AgAlO8Se2 (space group C2/m) by DFT (PBEsol) -> Debye temperature from elastic constants 323.7 K
Ba2Mg2P2O (space group P63/mmc) by DFT (PBEsol) -> Debye temperature from elastic constants 328.7 K